{"formula": "CaZr2Ir2", "sg": "No. 139", "xc": "PBEsol", "lowest optical phonon at the zone centre (negative if imaginary) [cm⁻¹]": 98.16}
{"formula": "TiMoS3Se", "sg": "P3m1", "case": "+2.25% uniaxial strain along [11-20]", "xc": "rVV10", "lowest optical phonon at the zone centre (negative if imaginary) [cm⁻¹]": 25.20}
{"formula": "TeS2", "sg": "No. 5", "case": "+6.75% shear strain between [001] and [010]", "xc": "PET-MAD-S 1.6+D3(BJ) (machine-learned potential)", "remark": "doubtful: it relaxed to a cell whose proportions differ from the given one's by over 8%", "lowest optical phonon at the zone centre (negative if imaginary) [cm⁻¹]": 131.6}
{"formula": "ordered Sr0.5Ba0.5Al", "sg": "No. 38", "xc": "HSE06", "lowest optical phonon at the zone centre (negative if imaginary) [cm⁻¹]": 76.49}
{"formula": "La2PtSi3", "sg": "No. 44", "xc": "r2SCAN", "lowest optical phonon at the zone centre (negative if imaginary) [cm⁻¹]": 81.12}
{"formula": "InBiO2", "sg": "R-3m", "xc": "PBEsol", "lowest optical phonon at the zone centre (negative if imaginary) [cm⁻¹]": 52.11}
{"formula": "Cd3Sn2Se4Te", "sg": "R3m", "xc": "PET-OMAD-S (machine-learned potential)", "lowest optical phonon at the zone centre (negative if imaginary) [cm⁻¹]": 34.97}
{"formula": "KZrF5", "sg": "No. 71", "case": "-1.5% biaxial strain in the (001) plane", "xc": "PBEsol", "lowest optical phonon at the zone centre (negative if imaginary) [cm⁻¹]": 29.03, "mean electronic relative permittivity": 1.959, "long-wavelength refractive index (mean over directions)": 1.399}
{"formula": "FePd2Rh", "sg": "No. 119", "case": "at 4 GPa", "xc": "PBEsol", "lowest optical phonon at the zone centre (negative if imaginary) [cm⁻¹]": 144.5}
{"formula": "Zr4P2Se3S", "sg": "Pm", "xc": "rVV10", "lowest optical phonon at the zone centre (negative if imaginary) [cm⁻¹]": 86.60}
{"formula": "LaRu2SiAs", "sg": "No. 107", "xc": "PET-OMAD-S (machine-learned potential)", "lowest optical phonon at the zone centre (negative if imaginary) [cm⁻¹]": 101.4}
{"formula": "ZrPtGa", "sg": "No. 194", "case": "+1.5% uniaxial strain along [11-20], other dimensions held", "xc": "r2SCAN", "lowest optical phonon at the zone centre (negative if imaginary) [cm⁻¹]": 39.33}
{"formula": "SrPdAl3", "sg": "No. 107", "xc": "PET-OMat-S (machine-learned potential)", "lowest optical phonon at the zone centre (negative if imaginary) [cm⁻¹]": 102.0}
{"formula": "Hg3ZnSe3Te", "sg": "No. 6", "xc": "PET-OMat-S (machine-learned potential)", "lowest optical phonon at the zone centre (negative if imaginary) [cm⁻¹]": 19.45}
{"formula": "TiMoSi", "sg": "Ima2", "xc": "PBEsol", "lowest optical phonon at the zone centre (negative if imaginary) [cm⁻¹]": 134.9, "electron-phonon coupling constant λ": 0.264, "electrons' mean free path at 300 K [nm]": 5.173}
{"formula": "CdSn2I6", "sg": "No. 12", "case": "+1% uniaxial strain along [100], other dimensions held", "xc": "r2SCAN+rVV10", "lowest optical phonon at the zone centre (negative if imaginary) [cm⁻¹]": 20.65}